P4/nmm PbClF(001) on I-42d CdSnP2(100) | r2SCAN+rVV10 with HSE06 band edges | valence offset (film less substrate) -2.48 eV | conduction offset (film less substrate) 0.605 eV
BaSe(100) [Fm-3m] on GaAs(110) [F-43m] | r2SCAN+rVV10 with HSE06 band edges | valence offset (film less substrate) -0.755 eV | conduction offset (film less substrate) 0.607 eV